## HfZr7C2N6 (Pm)
DFT-LDA results
remark: doubtful: it includes the strain energy of another functional's geometry
Hf$_4$CN$_3$–Zr$_4$CN$_3$ mixing energy (R$\bar{3}$m endmembers as reference): 2.873 meV/atom